DFT results

Calculations on MnAu2(CN)8·8H2O (P-1) with r2SCAN+rVV10 yield a Bader volume averaged over Mn sites of 9.9 Å^3, a Bader volume averaged over Au sites of 20.0 Å^3, a Bader volume averaged over C sites of 11.6 Å^3, a Bader volume averaged over O sites of 18.8 Å^3, a Bader volume averaged over N sites of 22.1 Å^3 and a Bader volume averaged over H sites of 1.8 Å^3.
With DFT (r2SCAN), we obtain for Hf2Be17 (R-3m, No. 166) an imaginary dielectric function ε2 (interband only) at 0.5 eV of 49, an imaginary dielectric function ε2 (interband only) at 0.75 eV of 35, an imaginary dielectric function ε2 (interband only) at 1 eV of 27, an imaginary dielectric function ε2 (interband only) at 1.25 eV of 25, an imaginary dielectric function ε2 (interband only) at 1.5 eV of 23 and an imaginary dielectric function ε2 (interband only) at 2 eV of 20.
With DFT (r2SCAN), we obtain for UFe3B2 (P6/mmm) a ħω_p (intraband, unscreened) of 4.12 eV, a minimum unscreened plasma energy over polarizations of 3.20 eV, a lowest plasmon energy of 14.23 eV, a plasmonic quality factor −ε1/ε2 at 633 nm of 0.03, an αs (opaque sample) of 41 % and a T_vis of a 10 nm film of 20 %.
With r2SCAN+rVV10, we obtain for β-ThCl4 an electron density-of-states effective mass of 26 m₀, a Nc at 300 K of 3.3e+21 cm⁻³, an energy of the next conduction band above the lowest one of 0.00 eV, a mh* of 1.1 m₀, a valence-band density-of-states effective mass of 1.4 m₀ and a hole effective density of states (Nv) at 300 K of 4.1e+19 cm⁻³.
With r2SCAN+rVV10, we obtain for tetragonal Rb2TeI6 (P4/mnc, No. 128) a Bader volume averaged over Rb sites of 31.2 Å^3, a Bader volume averaged over Te sites of 23.0 Å^3 and a Bader volume averaged over I sites of 49.6 Å^3.
With r2SCAN+rVV10, we obtain for Cs2Cu2NbTe4 (C222, No. 21) an electric field gradient Vzz at Cs of -5.23 ×10²¹ V/m², a quadrupole asymmetry parameter for cesium of 0.08, a magnitude of e²qQ/h at the Cs site of 0.434 MHz, a frequency of the uppermost Cs NQR line of 0.093 MHz, an electric field gradient Vzz at Nb of -6.19 ×10²¹ V/m² and a quadrupole asymmetry parameter for niobium of 0.26.
With DFT (r2SCAN), we obtain for Pt2AgB (Cmcm) a ⟨q_Bader⟩(Pt) of -0.34 e, a ⟨q_Bader⟩(Ag) of 0.20 e and a ⟨q_Bader⟩(B) of 0.48 e.
Calculations on Sr2MnAs2 (Cmc2_1, No. 36) with r2SCAN+rVV10 yield a total magnetic moment per atom of 0.00 μB per atom.
Calculations on Ca4MgZn (F-43m, No. 216) with DFT (r2SCAN) yield a formation enthalpy of -0.12 eV per atom.
With DFT (r2SCAN), we obtain for Ca2CuO2Cl2 (I4/mmm, No. 139) a hole effective mass mh* in the (001) plane of 0.38 m₀.
Calculations on Rb2NaInH6 (Fm-3m, No. 225) with DFT (r2SCAN) yield an energy separation ΔE to the next valence band of 1.24 eV.
With DFT (r2SCAN), we obtain for Na2SnSiO4(CO3) (P2_1/m, No. 11) a ⟨q_Bader⟩(Na) of 0.90 e, a ⟨q_Bader⟩(Sn) of 2.61 e, a ⟨q_Bader⟩(Si) of 3.32 e, a ⟨q_Bader⟩(C) of 2.35 e and a ⟨q_Bader⟩(O) of -1.44 e.